First-principles data

Within r2SCAN+rVV10, the band of the symmetric Si-Cl stretch of Cl bonded to Si (mixed with the skeletal bend at Si bonded to C, two Cl and O; one mode per cell) at the reacting site after the step O-H* + Si(nPr)Cl3 → O-Si(nPr)Cl2* + HCl on α-cristobalite SiO2(101) with 4.9 single silanols per nm² (1.6 nm² cell) (remark: the product may have lower forms; less sure, as it couples to atoms that were held) is found to have a contribution of the assigned motion to the band of 65 %.